{"formula": "CuAl2-type NiTa2", "case": "point defect Ru_Ni, site fraction 1/8", "xc": "DFT (r2SCAN)", "substitution energy [eV]": 0.21}
{"formula": "alpha-Ga2O3", "sg": "R-3c", "case": "(11-20) face, 10.0 Å thin film", "xc": "r2SCAN+rVV10", "ionization potential [eV]": 7.45}
{"formula": "hcp Au", "sg": "P63/mmc", "case": "(11-20) surface, 5.7 Å film", "xc": "HSE03", "remark": "doubtful: it includes the strain energy of another functional's geometry", "surface energy [J/m²]": 0.96, "measured": "Au (Fm-3m): mean surface energy 1.37 J/m² (measurement temperature uncertain)"}
{"formula": "tetragonal NiFeZrSi2", "sg": "I-4m2", "case": "neutral point defect Ni_Zr, supercell of 25 atoms", "xc": "HSE12s", "density of states within about 0.4 eV of the Fermi level [states/eV per atom]": 0.335}
{"formula": "monoclinic Sc4AsTe4", "sg": "C2/m", "xc": "PET-OMat-S (machine-learned potential)", "bulk modulus [GPa]": 48}
{"formula": "orthorhombic Sn3Pd2RhY2La", "sg": "Amm2", "xc": "DFT (r2SCAN)", "lattice constant a [Å]": 4.056, "lattice constant b [Å]": 13.07, "lattice constant c [Å]": 7.564, "density [g/cm³]": 8.191, "mean distance to the nearest neighbour [Å]": 2.868, "shortest distance between two atoms [Å]": 2.736}
{"formula": "trigonal PdPtTe3Se", "sg": "P3m1", "case": "freestanding sheet, 3-layer slab", "xc": "rVV10", "density of states within about 0.2 eV of the Fermi level [states/eV per atom]": 0.485}
{"formula": "monoclinic GeSe2", "sg": "C2/m", "case": "point defect P_Se, site fraction 1/24", "xc": "r2SCAN+D3(BJ)", "net spin moment of the cell [μB]": 1, "largest spin moment on one atom [μB]": 0.457}
{"formula": "ZrNi4Ag", "sg": "F-43m", "case": "Cu substituting for Ag, 1 in 4", "xc": "DFT-PBEsol", "substitution energy [eV]": 0.00}
{"formula": "hexagonal Rh5W", "sg": "P-62m", "case": "(10-10) face, 16.3 Å thin film", "xc": "DFT (r2SCAN)", "work function [eV]": 4.45}
{"formula": "tetragonal Cu3Ba2Se2O2", "sg": "I4/mmm", "case": "(100) face, 8.0 Å thin film", "xc": "vdW-DF2", "remark": "doubtful", "density of states within about 0.2 eV of the Fermi level [states/eV per atom]": 0.240}
{"formula": "V10Si6C", "sg": "P-31m", "case": "W substituting for V (site 3 of 3), 1 in 20", "xc": "DFT (r2SCAN)", "substitution energy [eV]": 0.61}